crystal	symmetry	system	functional	remark	surface energy [J/m²]
Cd5Se4Te	I-4m2	(100) surface, 8.9 Å film	revPBE	doubtful: it includes the strain energy of another functional's geometry	0.2
Fe₂CoNi(110) surface	P4/mmm	d_slab = 8.1 Å	PBE	-	2.3
CdSnPBi(112̄0) surface	R3m	d_slab = 8.9 Å	PBE	-	0.4
W₂GeSi(112̄0) surface	P6̄m2	d_slab = 7.8 Å	PBEsol	-	2.5